* bare m-ZrO2(-111) surface, surface Zr atom (bonded to 6 O, and to C of the adsorbate; 1.4 Å below the adsorbate-free surface's top heavy atom) beside intact adsorbed Ru(EtCp)2, surface concentration Γ = 0.75 nm⁻²: HSE06 ΔSCF on r2SCAN+rVV10 geometries (remark: its lab check passed, but had no case like this; less sure for a transition metal in a compound) core-level Zr 3d5/2 binding-energy shift (relative to the substrate's own line) 0.05 eV